Relaxed structures from a DFT study of CO adsorbed on Ni/Si-terminated NiSi(111) precovered with 8.6 CO per nm²

They can include metastable forms and reference structures, such as a clean host or a free molecule. Learned potentials proposed many of the starting structures, and made any amorphous part.

A slab (C11Ni42O11Si48), relaxed in rev-vdW-DF2 with the first 51 atoms held:
112
Lattice="12.2077 0 0 -3.6401 9.4845 0 0 0 25" pbc="T T F"
Si 10.925 0.632 6
Si 5.643 3.794 6
Si 0.36 6.955 6
Ni 10.224 2.833 6.214
Ni 4.942 5.995 6.214
Ni -0.341 9.156 6.214
Si 5.426 0.475 6.349
Si 0.144 3.637 6.349
Si 7.069 6.798 6.349
Si 1.746 1.488 6.425
Si 8.671 4.65 6.425
Si 3.389 7.811 6.425
Ni 3.874 2.291 6.56
Ni -1.409 5.453 6.56
Ni 5.516 8.614 6.56
Si 8.455 1.331 6.774
Si 3.172 4.492 6.774
Si -2.11 7.654 6.774
Ni 6.365 2.25 7.511
Ni 1.083 5.412 7.511
Ni 8.008 8.573 7.511
Ni -0.119 1.743 7.78
Ni 6.806 4.905 7.78
Ni 1.523 8.066 7.78
Si 9.998 2.662 8.517
Si 4.716 5.824 8.517
Si -0.567 8.985 8.517
Ni 2.372 1.702 8.731
Ni 9.297 4.863 8.731
Ni 4.015 8.025 8.731
Si 6.102 0.357 8.942
Si 4.499 2.505 8.866
Si 0.82 3.518 8.942
Si -0.783 5.667 8.866
Si 7.745 6.68 8.942
Si 6.142 8.828 8.866
Ni 8.229 1.16 9.077
Ni 2.947 4.321 9.077
Ni -2.336 7.483 9.077
Si 0.603 0.2 9.291
Si 7.528 3.361 9.291
Si 2.246 6.522 9.291
Ni 10.721 1.119 10.028
Ni 5.438 4.28 10.028
Ni 0.156 7.441 10.028
Ni 4.236 0.612 10.296
Ni -1.046 3.773 10.296
Ni 5.879 6.934 10.296
Si 2.147 1.531 11.033
Si 9.072 4.692 11.033
Si 3.789 7.854 11.033
Ni 8.357 6.868 11.195
Ni 6.696 0.591 11.281
Si 8.849 1.39 11.347
Ni 1.396 3.739 11.273
Si 5.214 2.422 11.433
Si 3.569 4.562 11.361
Si -1.707 7.694 11.387
Si 6.871 8.706 11.423
Si -0.101 5.538 11.53
Ni 7.32 3.21 11.633
Ni 2.02 6.326 11.56
Ni -3.245 9.48 11.618
Si 1.316 8.553 11.841
Si -0.299 2.226 11.851
Si 6.53 5.421 11.877
Ni 2.879 0.005 12.575
Ni 3.309 2.644 12.622
Ni 9.769 3.111 12.585
Ni 4.99 8.931 12.621
Ni 4.346 6.305 12.739
Ni -1.999 5.78 12.815
Si 8.184 6.624 13.507
Si 6.513 0.356 13.609
Si 1.186 3.555 13.691
Ni 5.964 2.609 13.829
Si 0.996 0.445 13.876
Si 9.554 1.157 13.87
Si 7.985 3.858 13.88
Si 4.27 4.303 13.916
Si 2.438 6.72 13.948
Si -1.067 7.572 13.912
Ni 7.47 8.837 13.858
Ni 0.31 5.72 14.133
Si 3.96 1.269 14.238
Ni -0.574 2.087 14.247
Ni 6.256 5.422 14.298
Si 5.458 7.582 14.302
Ni 1.076 8.559 14.258
Si -1.471 4.237 14.354
C 8.1 0.145 14.549
C 2.824 3.268 14.561
C -1.974 8.668 15.264
O 3.136 2.184 15.439
C 9.207 4.168 15.55
O 4.685 8.581 15.48
C 6.306 2.397 15.566
C 7.437 8.622 15.633
C 2.92 6.331 15.733
C 0.158 5.657 15.919
C -0.429 2.12 16.04
C 1.138 8.707 16.045
C 6.239 5.485 16.093
O -1.935 8.668 16.462
O 6.458 2.223 16.695
O 8.928 4.245 16.703
O 3.161 6.136 16.841
O 7.458 8.474 16.774
O 0.115 5.587 17.069
O -0.274 2.171 17.174
O 6.184 5.535 17.237
O 1.269 8.821 17.179

A slab (C11Ni42O11Si48), relaxed in rev-vdW-DF2 with the first 51 atoms held:
112
Lattice="12.2077 0 0 -3.6401 9.4845 0 0 0 25" pbc="T T F"
Si 10.925 0.632 6
Si 5.643 3.794 6
Si 0.36 6.955 6
Ni 10.224 2.833 6.214
Ni 4.942 5.995 6.214
Ni -0.341 9.156 6.214
Si 5.426 0.475 6.349
Si 0.144 3.637 6.349
Si 7.069 6.798 6.349
Si 1.746 1.488 6.425
Si 8.671 4.65 6.425
Si 3.389 7.811 6.425
Ni 3.874 2.291 6.56
Ni -1.409 5.453 6.56
Ni 5.516 8.614 6.56
Si 8.455 1.331 6.774
Si 3.172 4.492 6.774
Si -2.11 7.654 6.774
Ni 6.365 2.25 7.511
Ni 1.083 5.412 7.511
Ni 8.008 8.573 7.511
Ni -0.119 1.743 7.78
Ni 6.806 4.905 7.78
Ni 1.523 8.066 7.78
Si 9.998 2.662 8.517
Si 4.716 5.824 8.517
Si -0.567 8.985 8.517
Ni 2.372 1.702 8.731
Ni 9.297 4.863 8.731
Ni 4.015 8.025 8.731
Si 6.102 0.357 8.942
Si 4.499 2.505 8.866
Si 0.82 3.518 8.942
Si -0.783 5.667 8.866
Si 7.745 6.68 8.942
Si 6.142 8.828 8.866
Ni 8.229 1.16 9.077
Ni 2.947 4.321 9.077
Ni -2.336 7.483 9.077
Si 0.603 0.2 9.291
Si 7.528 3.361 9.291
Si 2.246 6.522 9.291
Ni 10.721 1.119 10.028
Ni 5.438 4.28 10.028
Ni 0.156 7.441 10.028
Ni 4.236 0.612 10.296
Ni -1.046 3.773 10.296
Ni 5.879 6.934 10.296
Si 2.147 1.531 11.033
Si 9.072 4.692 11.033
Si 3.789 7.854 11.033
Ni 8.355 6.859 11.21
Ni 6.683 0.58 11.284
Ni 1.387 3.736 11.29
Si 8.841 1.387 11.354
Si 5.195 2.418 11.43
Si 3.559 4.554 11.37
Si -1.704 7.673 11.403
Si 6.857 8.706 11.434
Ni 2.038 6.33 11.46
Ni 7.305 3.207 11.634
Si -0.07 5.539 11.581
Ni -3.249 9.472 11.622
Si -0.301 2.231 11.872
Si 6.501 5.417 11.889
Si 1.311 8.514 11.876
Ni 9.746 3.11 12.609
Ni 4.965 8.928 12.637
Ni -0.792 9.462 12.579
Ni 3.31 2.646 12.652
Ni -1.996 5.779 12.839
Ni 4.298 6.295 12.757
Si 8.155 6.607 13.521
Si 6.464 0.344 13.612
Si 2.211 6.618 13.706
Ni 5.874 2.598 13.811
Si 1.147 3.627 13.757
Si 0.945 0.439 13.871
Si 9.517 1.155 13.902
Si 7.909 3.828 13.872
Ni 7.418 8.824 13.864
Si 4.189 4.334 13.979
Si -1.092 7.554 13.987
Si 3.879 1.229 14.265
Ni -0.61 2.095 14.255
Ni 6.199 5.424 14.308
Si 5.37 7.57 14.328
Ni 1.035 8.539 14.289
Si -1.547 4.236 14.425
Ni 0.202 5.704 14.423
C 8.049 0.143 14.557
C 2.779 3.247 14.6
C -2.011 8.701 15.288
O 3.079 2.154 15.468
O 4.61 8.572 15.492
C 6.153 2.411 15.558
C 9.1 4.151 15.572
C 7.394 8.577 15.633
C -0.391 2.112 16.039
C 6.125 5.492 16.103
C 1.292 8.604 16.061
C 0.229 5.639 16.212
O -1.974 8.739 16.485
O 6.276 2.262 16.694
O 8.779 4.254 16.711
O 7.433 8.405 16.771
O -0.167 2.154 17.162
O 5.993 5.559 17.241
O 1.522 8.657 17.182
O 0.34 5.542 17.351
O 9.065 1.219 17.707
C 8.527 0.499 18.401

A slab (C11Ni42O11Si48), relaxed in rev-vdW-DF2 with the first 51 atoms held:
112
Lattice="12.2077 0 0 -3.6401 9.4845 0 0 0 25" pbc="T T F"
Si 10.925 0.632 6
Si 5.643 3.794 6
Si 0.36 6.955 6
Ni 10.224 2.833 6.214
Ni 4.942 5.995 6.214
Ni -0.341 9.156 6.214
Si 5.426 0.475 6.349
Si 0.144 3.637 6.349
Si 7.069 6.798 6.349
Si 1.746 1.488 6.425
Si 8.671 4.65 6.425
Si 3.389 7.811 6.425
Ni 3.874 2.291 6.56
Ni -1.409 5.453 6.56
Ni 5.516 8.614 6.56
Si 8.455 1.331 6.774
Si 3.172 4.492 6.774
Si -2.11 7.654 6.774
Ni 6.365 2.25 7.511
Ni 1.083 5.412 7.511
Ni 8.008 8.573 7.511
Ni -0.119 1.743 7.78
Ni 6.806 4.905 7.78
Ni 1.523 8.066 7.78
Si 9.998 2.662 8.517
Si 4.716 5.824 8.517
Si -0.567 8.985 8.517
Ni 2.372 1.702 8.731
Ni 9.297 4.863 8.731
Ni 4.015 8.025 8.731
Si 6.102 0.357 8.942
Si 4.499 2.505 8.866
Si 0.82 3.518 8.942
Si -0.783 5.667 8.866
Si 7.745 6.68 8.942
Si 6.142 8.828 8.866
Ni 8.229 1.16 9.077
Ni 2.947 4.321 9.077
Ni -2.336 7.483 9.077
Si 0.603 0.2 9.291
Si 7.528 3.361 9.291
Si 2.246 6.522 9.291
Ni 10.721 1.119 10.028
Ni 5.438 4.28 10.028
Ni 0.156 7.441 10.028
Ni 4.236 0.612 10.296
Ni -1.046 3.773 10.296
Ni 5.879 6.934 10.296
Si 2.147 1.531 11.033
Si 9.072 4.692 11.033
Si 3.789 7.854 11.033
Ni 8.356 6.868 11.197
Ni 6.695 0.591 11.28
Si 8.848 1.391 11.347
Ni 1.394 3.739 11.274
Si 5.212 2.422 11.432
Si 3.567 4.562 11.361
Si -1.708 7.694 11.386
Si 6.87 8.706 11.424
Si -0.1 5.538 11.534
Ni 7.318 3.21 11.633
Ni 2.021 6.328 11.556
Ni -3.246 9.48 11.619
Si 1.315 8.553 11.842
Si -0.3 2.227 11.853
Si 6.527 5.421 11.878
Ni 2.876 0.005 12.575
Ni 3.308 2.644 12.623
Ni 9.766 3.111 12.586
Ni 4.988 8.931 12.621
Ni 4.341 6.305 12.742
Ni -2.001 5.782 12.815
Si 8.18 6.624 13.507
Si 6.51 0.356 13.608
Si 1.181 3.564 13.694
Ni 5.957 2.608 13.828
Si 0.991 0.449 13.876
Si 9.55 1.158 13.871
Si 7.978 3.857 13.879
Si 4.266 4.304 13.917
Si 2.427 6.713 13.948
Si -1.073 7.574 13.914
Ni 7.466 8.838 13.858
Ni 0.296 5.722 14.149
Si 3.954 1.268 14.239
Ni -0.579 2.089 14.248
Ni 6.251 5.424 14.299
Si 5.453 7.583 14.303
Ni 1.073 8.558 14.259
Si -1.48 4.237 14.357
C 8.096 0.145 14.549
C 2.82 3.268 14.56
C -1.979 8.674 15.264
O 3.13 2.185 15.439
C 9.197 4.17 15.549
O 4.68 8.581 15.481
C 6.297 2.398 15.566
C 7.433 8.628 15.634
C 2.904 6.32 15.734
C 0.128 5.673 15.936
C -0.433 2.131 16.04
C 1.138 8.707 16.045
C 6.229 5.489 16.094
O -1.938 8.677 16.463
O 6.45 2.225 16.695
O 8.916 4.252 16.702
O 3.139 6.126 16.844
O 7.453 8.486 16.776
O 0.073 5.615 17.085
O -0.278 2.193 17.174
O 6.168 5.543 17.238
O 1.27 8.82 17.18

A slab (C11Ni42O11Si48), relaxed in rev-vdW-DF2 with the first 51 atoms held:
112
Lattice="12.2077 0 0 -3.6401 9.4845 0 0 0 25" pbc="T T F"
Si 10.925 0.632 6
Si 5.643 3.794 6
Si 0.36 6.955 6
Ni 10.224 2.833 6.214
Ni 4.942 5.995 6.214
Ni -0.341 9.156 6.214
Si 5.426 0.475 6.349
Si 0.144 3.637 6.349
Si 7.069 6.798 6.349
Si 1.746 1.488 6.425
Si 8.671 4.65 6.425
Si 3.389 7.811 6.425
Ni 3.874 2.291 6.56
Ni -1.409 5.453 6.56
Ni 5.516 8.614 6.56
Si 8.455 1.331 6.774
Si 3.172 4.492 6.774
Si -2.11 7.654 6.774
Ni 6.365 2.25 7.511
Ni 1.083 5.412 7.511
Ni 8.008 8.573 7.511
Ni -0.119 1.743 7.78
Ni 6.806 4.905 7.78
Ni 1.523 8.066 7.78
Si 9.998 2.662 8.517
Si 4.716 5.824 8.517
Si -0.567 8.985 8.517
Ni 2.372 1.702 8.731
Ni 9.297 4.863 8.731
Ni 4.015 8.025 8.731
Si 6.102 0.357 8.942
Si 4.499 2.505 8.866
Si 0.82 3.518 8.942
Si -0.783 5.667 8.866
Si 7.745 6.68 8.942
Si 6.142 8.828 8.866
Ni 8.229 1.16 9.077
Ni 2.947 4.321 9.077
Ni -2.336 7.483 9.077
Si 0.603 0.2 9.291
Si 7.528 3.361 9.291
Si 2.246 6.522 9.291
Ni 10.721 1.119 10.028
Ni 5.438 4.28 10.028
Ni 0.156 7.441 10.028
Ni 4.236 0.612 10.296
Ni -1.046 3.773 10.296
Ni 5.879 6.934 10.296
Si 2.147 1.531 11.033
Si 9.072 4.692 11.033
Si 3.789 7.854 11.033
Ni 1.44 3.714 11.185
Ni 6.669 0.582 11.274
Si 8.828 1.381 11.331
Ni 8.351 6.898 11.317
Si 3.575 4.537 11.392
Si -1.704 7.686 11.37
Si 6.869 8.73 11.43
Si 5.159 2.4 11.507
Si -0.045 5.52 11.509
Ni 0.405 0.022 11.632
Ni 7.277 3.188 11.625
Ni 2.043 6.321 11.563
Si -0.319 2.246 11.838
Si 1.332 8.531 11.842
Si 6.566 5.409 11.878
Ni 9.715 3.104 12.561
Ni 4.457 6.322 12.606
Ni 4.966 8.95 12.607
Ni -0.764 9.468 12.559
Ni -1.96 5.738 12.678
Ni 3.267 2.664 12.826
Si 1.228 3.569 13.511
Si 6.464 0.349 13.633
Si 8.282 6.617 13.704
Ni 7.547 8.948 13.848
Si 1.087 0.627 13.889
Si 9.53 1.172 13.861
Si 7.874 3.754 13.871
Si 2.494 6.671 13.873
Si -1.075 7.573 13.859
Ni 5.757 2.587 13.983
Si 4.23 4.398 13.957
Ni 0.299 5.703 14.09
Ni -0.62 2.184 14.2
Ni 1.066 8.425 14.23
Si 3.852 1.127 14.337
Si -1.567 4.288 14.312
Ni 6.313 5.452 14.278
Si 5.531 7.596 14.252
C 8.088 0.127 14.524
C -2.589 7.229 15.087
C 3.186 5.387 15.276
O 4.713 8.547 15.431
C 9.129 4.089 15.527
C 2.323 0.991 15.554
C 7.5 8.886 15.638
C 6.075 2.403 15.733
C 0.193 5.582 15.887
C -0.611 2.326 15.999
C 1.222 8.478 16.023
C 6.284 5.55 16.079
O -2.553 7.083 16.281
O 3.107 5.393 16.471
O 2.045 1.058 16.704
O 8.867 4.08 16.683
O 6.284 2.224 16.85
O 7.459 8.866 16.786
O 0.168 5.497 17.031
O -0.639 2.449 17.138
O 6.246 5.667 17.218
O 1.391 8.543 17.155

A slab (C11Ni42O11Si48), relaxed in rev-vdW-DF2 with the first 51 atoms held:
112
Lattice="12.2077 0 0 -3.6401 9.4845 0 0 0 25" pbc="T T F"
Si 10.925 0.632 6
Si 5.643 3.794 6
Si 0.36 6.955 6
Ni 10.224 2.833 6.214
Ni 4.942 5.995 6.214
Ni -0.341 9.156 6.214
Si 5.426 0.475 6.349
Si 0.144 3.637 6.349
Si 7.069 6.798 6.349
Si 1.746 1.488 6.425
Si 8.671 4.65 6.425
Si 3.389 7.811 6.425
Ni 3.874 2.291 6.56
Ni -1.409 5.453 6.56
Ni 5.516 8.614 6.56
Si 8.455 1.331 6.774
Si 3.172 4.492 6.774
Si -2.11 7.654 6.774
Ni 6.365 2.25 7.511
Ni 1.083 5.412 7.511
Ni 8.008 8.573 7.511
Ni -0.119 1.743 7.78
Ni 6.806 4.905 7.78
Ni 1.523 8.066 7.78
Si 9.998 2.662 8.517
Si 4.716 5.824 8.517
Si -0.567 8.985 8.517
Ni 2.372 1.702 8.731
Ni 9.297 4.863 8.731
Ni 4.015 8.025 8.731
Si 6.102 0.357 8.942
Si 4.499 2.505 8.866
Si 0.82 3.518 8.942
Si -0.783 5.667 8.866
Si 7.745 6.68 8.942
Si 6.142 8.828 8.866
Ni 8.229 1.16 9.077
Ni 2.947 4.321 9.077
Ni -2.336 7.483 9.077
Si 0.603 0.2 9.291
Si 7.528 3.361 9.291
Si 2.246 6.522 9.291
Ni 10.721 1.119 10.028
Ni 5.438 4.28 10.028
Ni 0.156 7.441 10.028
Ni 4.236 0.612 10.296
Ni -1.046 3.773 10.296
Ni 5.879 6.934 10.296
Si 2.147 1.531 11.033
Si 9.072 4.692 11.033
Si 3.789 7.854 11.033
Ni 8.358 6.868 11.196
Ni 6.695 0.591 11.28
Si 8.849 1.391 11.347
Ni 1.397 3.739 11.272
Si 5.214 2.422 11.432
Si 3.569 4.562 11.361
Si -1.707 7.694 11.387
Si 6.871 8.706 11.423
Si -0.099 5.538 11.533
Ni 7.32 3.21 11.634
Ni 2.022 6.328 11.558
Ni -3.245 9.48 11.619
Si 1.316 8.553 11.842
Si -0.298 2.227 11.851
Si 6.53 5.421 11.878
Ni 2.878 0.004 12.575
Ni 3.311 2.644 12.622
Ni 9.768 3.112 12.585
Ni 4.989 8.932 12.62
Ni 4.345 6.305 12.74
Ni -1.998 5.781 12.815
Si 8.184 6.627 13.507
Si 6.512 0.356 13.609
Si 1.186 3.56 13.689
Ni 5.96 2.609 13.829
Si 0.995 0.446 13.876
Si 9.553 1.159 13.87
Si 7.981 3.857 13.88
Si 4.27 4.304 13.917
Si 2.434 6.717 13.947
Si -1.068 7.571 13.916
Ni 7.468 8.84 13.858
Ni 0.306 5.719 14.142
Si 3.956 1.268 14.239
Ni -0.574 2.09 14.245
Ni 6.257 5.426 14.298
Si 5.459 7.584 14.301
Ni 1.075 8.558 14.26
Si -1.475 4.238 14.355
C 8.099 0.146 14.548
C 2.823 3.268 14.559
C -1.977 8.67 15.266
O 3.133 2.185 15.439
O 4.685 8.582 15.479
C 6.299 2.401 15.567
C 9.204 4.166 15.55
C 7.433 8.646 15.635
C 2.927 6.33 15.729
C 0.171 5.641 15.929
C -0.415 2.134 16.036
C 1.139 8.7 16.046
C 6.249 5.5 16.093
O -1.939 8.671 16.464
O 6.452 2.23 16.696
O 8.926 4.242 16.704
O 3.177 6.142 16.837
O 7.45 8.518 16.779
O 0.143 5.554 17.078
O -0.244 2.199 17.168
O 6.204 5.564 17.237
O 1.27 8.809 17.181

A slab (C10Ni42O10Si48), relaxed in rev-vdW-DF2 with the first 51 atoms held:
110
Lattice="12.2077 0 0 -3.6401 9.4845 0 0 0 25" pbc="T T F"
Si 10.925 0.632 6
Si 5.643 3.794 6
Si 0.36 6.955 6
Ni 10.224 2.833 6.214
Ni 4.942 5.995 6.214
Ni -0.341 9.156 6.214
Si 5.426 0.475 6.349
Si 0.144 3.637 6.349
Si 7.069 6.798 6.349
Si 1.746 1.488 6.425
Si 8.671 4.65 6.425
Si 3.389 7.811 6.425
Ni 3.874 2.291 6.56
Ni -1.409 5.453 6.56
Ni 5.516 8.614 6.56
Si 8.455 1.331 6.774
Si 3.172 4.492 6.774
Si -2.11 7.654 6.774
Ni 6.365 2.25 7.511
Ni 1.083 5.412 7.511
Ni 8.008 8.573 7.511
Ni -0.119 1.743 7.78
Ni 6.806 4.905 7.78
Ni 1.523 8.066 7.78
Si 9.998 2.662 8.517
Si 4.716 5.824 8.517
Si -0.567 8.985 8.517
Ni 2.372 1.702 8.731
Ni 9.297 4.863 8.731
Ni 4.015 8.025 8.731
Si 6.102 0.357 8.942
Si 4.499 2.505 8.866
Si 0.82 3.518 8.942
Si -0.783 5.667 8.866
Si 7.745 6.68 8.942
Si 6.142 8.828 8.866
Ni 8.229 1.16 9.077
Ni 2.947 4.321 9.077
Ni -2.336 7.483 9.077
Si 0.603 0.2 9.291
Si 7.528 3.361 9.291
Si 2.246 6.522 9.291
Ni 10.721 1.119 10.028
Ni 5.438 4.28 10.028
Ni 0.156 7.441 10.028
Ni 4.236 0.612 10.296
Ni -1.046 3.773 10.296
Ni 5.879 6.934 10.296
Si 2.147 1.531 11.033
Si 9.072 4.692 11.033
Si 3.789 7.854 11.033
Ni 1.443 3.716 11.174
Ni 6.681 0.586 11.273
Si 8.833 1.384 11.331
Ni 8.354 6.897 11.314
Si 3.569 4.518 11.404
Si -1.703 7.692 11.371
Si 6.853 8.727 11.412
Si 5.16 2.391 11.522
Si -0.045 5.522 11.495
Ni 0.387 0.01 11.613
Ni 7.288 3.193 11.617
Ni 2.038 6.325 11.581
Si -0.302 2.242 11.838
Si 6.565 5.407 11.869
Si 1.334 8.551 11.853
Ni -0.747 9.465 12.547
Ni 9.733 3.104 12.557
Ni 4.455 6.316 12.599
Ni 4.969 8.956 12.616
Ni -1.956 5.737 12.677
Ni 3.303 2.624 12.86
Si 1.255 3.538 13.496
Si 6.428 0.395 13.655
Si 8.286 6.605 13.7
Si 1.002 0.541 13.838
Ni 7.485 8.917 13.814
Si 9.514 1.187 13.873
Ni 5.857 2.661 13.875
Si 7.913 3.764 13.866
Si 4.239 4.369 13.945
Si 2.502 6.704 13.888
Si -1.053 7.588 13.859
Ni 0.332 5.701 14.046
Ni -0.622 2.17 14.199
Ni 1.053 8.469 14.214
Si -1.531 4.285 14.307
Ni 6.32 5.436 14.267
Si 5.478 7.572 14.257
C 8.067 0.13 14.515
Si 3.191 1.129 14.662
C -2.579 7.221 15.069
C 3.206 5.39 15.266
O 4.677 8.548 15.428
C 9.176 4.073 15.534
C 5.959 2.353 15.63
C 7.444 8.848 15.602
C 0.236 5.59 15.844
C -0.423 2.266 15.981
C 1.191 8.578 16.001
C 6.303 5.515 16.068
O -2.542 7.071 16.264
O 3.146 5.385 16.461
O 8.912 4.037 16.688
O 6.099 2.173 16.757
O 7.441 8.825 16.751
O 0.214 5.52 16.989
O -0.247 2.348 17.111
O 1.36 8.619 17.134
O 6.275 5.603 17.209
